First-principles data

[HSE06 ΔSCF on r²SCAN+rVV10 geometries] amorphous SiO2 surface with Si-CH3 species at an areal density of 4.1 nm⁻², C atom (in C3H6O; bonded to 3 H and C; one of 2 alike) of reacted acetone (turned into C4H9O (with CH3 from the slab, on Si)), adsorbate coverage of 0.69 per nm² (remark: its lab check passed, but had no case like this; one small patch, and a learned potential made the glass; other products may be lower): C 1s core ionization energy (relative to the vacuum level of the surface with no adsorbate, calibrated using one experimental peak) = 289.90 eV